First-principles data

formula, symmetry, theory, total magnetic moment per atom [μB/atom]
ordered Fe3Al0.75Ga0.25, Imm2, DFT (PBEsol), 1.59